Simulation summary

| compound | symmetry | system | theory | result | experiment |
|---|---|---|---|---|---|
| Ti2FeIr2CuGa2 | I222, orthorhombic | - | DFT-PBEsol | density 11.41 g/cm³; mean distance to the nearest neighbour 2.546 Å; lattice constant a 5.826 Å; lattice constant b 5.877 Å; lattice constant c 12.57 Å | - |
| CaAgSb | P-6m2 | - | DFT-r2SCAN | density 5.730 g/cm³; mean distance to the nearest neighbour 2.922 Å; lattice constant a 4.687 Å; lattice constant c 12.32 Å; mean distance from the Ca site to its 12 nearest neighbours 3.398 Å | - |
| Ag2ScAlSTe3 | P1, triclinic | - | DFT-HSE06 | density 4.905 g/cm³; mean distance to the nearest neighbour 2.509 Å; lattice constant a 6.216 Å; lattice constant b 6.254 Å; lattice constant c 7.477 Å; mean distance from the Sc site to its 4 nearest neighbours 2.711 Å | - |
| LiLuCl4 | I41/a | - | DFT-r2SCAN | density 4.116 g/cm³; mean distance to the nearest neighbour 2.409 Å; lattice constant a 6.352 Å; lattice constant c 12.95 Å; mean distance from the Cl site to its first shell of neighbours 2.357 Å | - |
| hcp Y | P6_3/mmc, hexagonal | - | DFT-PBEsol | density 4.707 g/cm³; mean distance to the nearest neighbour 3.484 Å; lattice constant a 3.598 Å; lattice constant c 5.594 Å; mean distance from the Y site to its first shell of neighbours 3.484 Å | density 4.47 g/cm³ (hcp, 298 K), a = 3.65, c = 5.741 Å (hcp, 298 K) |
| Co3Pd2Fe3 | P3m1, trigonal | - | DFT-PBEsol | density 9.665 g/cm³; mean distance to the nearest neighbour 2.493 Å; lattice constant a 2.587 Å; lattice constant c 16.52 Å; mean distance from the Fe site to its 12 nearest neighbours 2.556 Å | - |
| OsTl2 | Fddd | - | DFT-PBEsol | density 14.04 g/cm³; mean distance to the nearest neighbour 2.658 Å; lattice constant a 7.442 Å; lattice constant b 7.529 Å; lattice constant c 10.12 Å; mean distance from the Tl site to its 10 nearest neighbours 3.316 Å | - |
| Pb3HgTe4 | P1, triclinic | P1 order with 46% unlike pairs | DFT-PBEsol | density 8.459 g/cm³; mean distance to the nearest neighbour 3.005 Å; lattice constant a 7.849 Å; lattice constant b 8.947 Å; lattice constant c 9.025 Å | - |
| Ta2Sb2SO | P-1, triclinic | - | DFT-PBEsol | density 9.175 g/cm³; mean distance to the nearest neighbour 2.360 Å; lattice constant a 6.055 Å; lattice constant b 6.288 Å; lattice constant c 6.453 Å; mean distance from the Sb site to its 4 nearest neighbours 2.967 Å | - |
| Ag2As2SeS | Pc, monoclinic | - | r2SCAN+D3(BJ) | density 6.336 g/cm³; mean distance to the nearest neighbour 2.381 Å; lattice constant a 6.242 Å; lattice constant b 6.387 Å; lattice constant c 6.267 Å; β of the conventional cell 90.15 ° | - |
| TaCr2B4 | Immm | - | DFT-r2SCAN | density 8.935 g/cm³; mean distance to the nearest neighbour 1.974 Å; lattice constant a 3.006 Å; lattice constant b 3.094 Å; lattice constant c 13.12 Å; mean distance from the Ta site to its 12 nearest neighbours 2.384 Å | - |
| C4H6N2S2Ge | Pmmn, orthorhombic | - | HSE06+D3 | density 1.737 g/cm³; mean distance to the nearest neighbour 1.229 Å; lattice constant a 7.571 Å; lattice constant b 9.840 Å; lattice constant c 5.616 Å; mean distance from the Ge site to its 4 nearest neighbours 1.886 Å | - |
| Eu2NiCuAs2 | P-6m2 | - | DFT-PBEsol | density 8.165 g/cm³; mean distance to the nearest neighbour 2.596 Å; lattice constant a 4.086 Å; lattice constant c 8.103 Å; mean distance from the Eu site to its 12 nearest neighbours 3.110 Å | - |
| CuAl3P2Te2 | P-4m2, tetragonal | - | DFT-HSE06 | density 4.026 g/cm³; mean distance to the nearest neighbour 2.465 Å; lattice constant a 4.038 Å; lattice constant c 11.68 Å; mean distance from the Te site to its 4 nearest neighbours 2.582 Å | - |
| TaGeW2Si2 | Amm2 | - | DFT-r2SCAN | density 12.48 g/cm³; mean distance to the nearest neighbour 2.575 Å; lattice constant a 3.352 Å; lattice constant b 4.289 Å; lattice constant c 12.54 Å; mean distance from the Ta site to its 10 nearest neighbours 2.729 Å | - |
| Zr2RhCu3Al2 | P3m1, trigonal | - | DFT-r2SCAN | density 7.021 g/cm³; mean distance to the nearest neighbour 2.576 Å; lattice constant a 4.209 Å; lattice constant c 8.169 Å; mean distance from the Zr site to its 14 nearest neighbours 2.942 Å | - |
| LuAgSSe | C2/m, monoclinic | - | DFT-PBEsol | density 7.134 g/cm³; mean distance to the nearest neighbour 2.574 Å; lattice constant a 14.98 Å; lattice constant b 3.961 Å; lattice constant c 6.841 Å; β of the conventional cell 115.4 ° | - |
| Tl2CdGeO4 | I-4, tetragonal | - | DFT-PBEsol | density 7.979 g/cm³; mean distance to the nearest neighbour 2.079 Å; lattice constant a 5.978 Å; lattice constant c 7.663 Å; mean distance from the Tl site to its 4 nearest neighbours 2.787 Å | - |
| TaCo4Si5 | P4/mmm, tetragonal | - | DFT-r2SCAN | density 8.184 g/cm³; mean distance to the nearest neighbour 2.406 Å; lattice constant a 2.822 Å; lattice constant c 14.20 Å; mean distance from the Si site to its first shell of neighbours 2.382 Å | - |
| Mn2Zn2N | P4/mmm, tetragonal | - | DFT-PBEsol | density 6.946 g/cm³; mean distance to the nearest neighbour 2.086 Å; lattice constant a 4.128 Å; lattice constant c 3.572 Å; mean distance from the Zn site to its 2 nearest neighbours 2.064 Å | - |
| Na3VSe4 | Immm | - | DFT-PBEsol | density 2.329 g/cm³; mean distance to the nearest neighbour 2.517 Å; lattice constant a 7.917 Å; lattice constant b 10.89 Å; lattice constant c 14.41 Å; mean distance from the Na site to its first shell of neighbours 3.293 Å | - |
| MgY2SiSe6 | R-3, rhombohedral | - | DFT-r2SCAN | density 4.739 g/cm³; mean distance to the nearest neighbour 2.592 Å; lattice constant a 6.969 Å; lattice constant c 17.60 Å; mean distance from the Y site to its 6 nearest neighbours 2.869 Å | - |
| Cd3ZnSe4 | P-43m, cubic | - | DFT-PBEsol | density 5.593 g/cm³; mean distance to the nearest neighbour 2.525 Å; lattice constant a 5.975 Å; mean distance from the Se site to its 4 nearest neighbours 2.589 Å | - |
| ZnH12TeO9 | R3, rhombohedral | - | DFT-PBEsol | density 2.959 g/cm³; mean distance to the nearest neighbour 1.172 Å; lattice constant a 8.943 Å; lattice constant c 8.485 Å; mean distance from the Zn site to its 6 nearest neighbours 2.111 Å | - |